Computed values

At the r²SCAN+rVV10 level, monoclinic Cd5AgCl12 (C2/m) shows a ⟨μ_spin(Ag)⟩ including induced moments of 1 μB.
According to r²SCAN+rVV10, triclinic C14H15O22S4Sc3 (P-1) has an avg. Bader charge (Sc) of 2.21 e, an avg. Bader charge (H) of 0.44 e, an avg. Bader charge (C) of 0.20 e, an avg. Bader charge (O) of -1.35 e and an avg. Bader charge (S) of 3.42 e.